DFT results

- BaV3O8 (P21/m), Ru substituting for V (site 2 of 3), 1 in 12: HLE16 cell spin magnetic moment 5.002 μ_B, largest atomic spin magnetic moment 1.395 μ_B
- Pt5Co4Fe (Pmmm): HSE06 (remark: doubtful: it includes the strain energy of another functional's geometry) E_form -0.48 eV atom⁻¹
- Co2Cu4SiGeO10 (Cm): PBEsol calculated band gap Eg 0.00 eV
- In3Pt2 (P-3m1), Ga at the Pt position (Ga(Pt)), 1/12 substitution: HSE06 (remark: doubtful: it includes the strain energy of another functional's geometry) energy of substitution 2.16 eV
- MoWTi2C4 (R3m), (11-20)-oriented surface, 6.1 Å thin film: r²SCAN+rVV10+SOC (remark: doubtful: it includes the strain energy of another functional's geometry) surface energy γ 3.26 J/m^2
- AlAu4 (I4/m): PBEsol density of states within about 0.4 eV of the Fermi energy 0.280 states/eV per atom
- Al2Ga4P3As3 (Pm), neutral Ga antisite on the Al site (Ga(Al)) (site 2 of 2), 24-atom supercell, referenced to the pure elements: r2SCAN formation energy E_f 0.42 eV
- W3Nb4, (0001) film, t_film ≈ 13 Å, surface ∥ parent {111}_cubic, outermost W → V: r2SCAN (remark: doubtful) WF 3.96 eV
- Ti8C2N (C2/m): MACE-MPA-0 (machine-learned potential) (remark: without LO-TO splitting) highest phonon wavenumber at q = 0 (without LO–TO splitting) 573 cm-1
- AuSb2F12 (P-1), neutral F vacancy defect (Vac(F)) (site 4 of 6), supercell of 30 atoms: HSE06+D3(BJ) (remark: doubtful: the average over energy may be far from the value at the Fermi level itself, and can even change the other way) density of states within about 0.4 eV of the Fermi energy 0.179 states/eV per atom
- YNi4GaAl2 (R-3m), (11-20) surface, 6.0 Å film: HSE06 density of states within about 0.2 eV of the Fermi energy 0.441 states/eV per atom
- In2KClBr2 (I4/mmm): PBEsol B0 21 GPa